{"compound": "aluminum vanadium carbide AlVC2", "space_group": "P63mc", "system": "Pb_Al center, substituted fraction x = 1/8", "method": "LDA", "remark": "doubtful", "net spin magnetization integrated over the cell [μB]": 0.494, "max. atomic spin moment m_s [μB]": 0.075}
{"compound": "2H-SiC", "space_group": "P63mc", "system": "neutral Si vacancy, 48-atom cell", "method": "r²SCAN", "remark": "doubtful: the cell isn't fully relaxed", "net spin magnetization integrated over the cell [μB]": 2, "max. atomic spin moment m_s [μB]": 0.275}
{"compound": "magnesium zinc oxide MgZn2O3", "space_group": "P3m1", "system": "Cu_Mg center (site 2 of 2), substituted fraction x = 1/6", "method": "PBE+D3", "net spin magnetization integrated over the cell [μB]": 1, "max. atomic spin moment m_s [μB]": 0.745}
{"compound": "strontium zinc nitride Sr2ZnN2", "space_group": "I4/mmm", "system": "Y_Sr center, substituted fraction x = 1/10", "method": "PBEsol", "remark": "doubtful", "net spin magnetization integrated over the cell [μB]": 0.333, "max. atomic spin moment m_s [μB]": 0.027}
{"compound": "BrNa3O", "space_group": "Pm-3m", "system": "Te_Br center, substituted fraction x = 1/8", "method": "PBE", "net spin magnetization integrated over the cell [μB]": 0.998, "max. atomic spin moment m_s [μB]": 0.138}
{"compound": "tungsten molybdenum selenide WMoSe4", "space_group": "P-6m2", "system": "neutral Mo_Se center (next to 3 W), calculated in a cell of 24 atoms", "method": "PBEsol", "net spin magnetization integrated over the cell [μB]": 2, "max. atomic spin moment m_s [μB]": 1.409}
{"compound": "calcium magnesium fluoride CaMgF4", "space_group": "Cmmm", "system": "Sb_Mg center, substituted fraction x = 1/4", "method": "LAK", "net spin magnetization integrated over the cell [μB]": 1, "max. atomic spin moment m_s [μB]": 0.360}
{"compound": "magnesium beryllium zinc sulfide Mg2BeZn2S5", "space_group": "R3m", "system": "Sb_S center (next to 1 Be and 3 Zn), substituted fraction x = 1/20", "method": "r²SCAN", "remark": "doubtful: the moment doesn't fit the electron count, so bands are partly filled on this k-mesh", "net spin magnetization integrated over the cell [μB]": 0.778, "max. atomic spin moment m_s [μB]": 0.113}
{"compound": "Ge3O8Si", "space_group": "C2", "system": "In_Ge center (site 2 of 2), substituted fraction x = 1/6", "method": "PW91", "net spin magnetization integrated over the cell [μB]": 1, "max. atomic spin moment m_s [μB]": 0.262}
{"compound": "Li3GaAl2O6", "space_group": "C2/m", "system": "neutral Li-on-Al antisite, 36-atom cell", "method": "PBE", "net spin magnetization integrated over the cell [μB]": 2, "max. atomic spin moment m_s [μB]": 0.162}
{"compound": "phenacite-type Ge3N4", "system": "C_N center (site 2 of 2), substituted fraction x = 1/16", "method": "PBE+D3(BJ)", "net spin magnetization integrated over the cell [μB]": 1, "max. atomic spin moment m_s [μB]": 0.878}
{"compound": "FeSi-type CoGe", "system": "neutral Ge_Co center, calculated in a cell of 32 atoms", "method": "PBE", "remark": "doubtful: the moment doesn't fit the electron count, so bands are partly filled on this k-mesh", "net spin magnetization integrated over the cell [μB]": 1.28, "max. atomic spin moment m_s [μB]": 0.103}